Formula & Symmetry & System & Method & Result \\
\hline
Ti$_3$Zr & Cmmm, no. 65 & on the lattice of Sc3Zr & BLYP & DOS near E$_F$ (about ±0.2 eV) 2.479 states/eV per atom; mean Fermi velocity ⟨v$_F$⟩ 2.477 10⁵ m/s; maximum atom-resolved spin moment 0.009 Bohr magnetons \\
LaAu & Cmcm, no. 63 & - & r²SCAN+rVV10 & DOS near E$_F$ (about ±0.2 eV) 0.668 states/eV per atom; mean Fermi velocity ⟨v$_F$⟩ 4.778 10⁵ m/s \\